Crystal	System	Method	Remark	Result
the reaction CH3OH* + O* → CH3O* + OH* on Ru(10-15)	-	rev-vdW-DF2	not checked against measurements	ΔE$_{rxn}$ (species adsorbed separately) -0.43 eV
α-cristobalite SiO$_{2}$(101) surface with a single-silanol density of 4.9 nm⁻²	reaction O-SiH(NMe2)2* + O → O-SiH(NMe2)(NMeCH2)* + OH (hydrogen abstraction by a radical; following O-H* + SiH(NMe2)3 → O-SiH(NMe2)2* + HNMe2; the grafted Si is bonded to one O of the surface), 1.63 nm² cell	RPBE//r2SCAN+rVV10	not checked against measurements	overall reaction energy, from separated reactants to separated products -0.72 eV; overall reaction energy at the best site found, separated reactants to separated products -0.77 eV
the reaction MoCl5* + SiH3* → MoCl4* + SiH3Cl* on Mo(321)	-	optB88-vdW//rev-vdW-DF2	this method puts whole depositions too far uphill	ΔE$_{rxn}$ (species adsorbed separately) 0.55 eV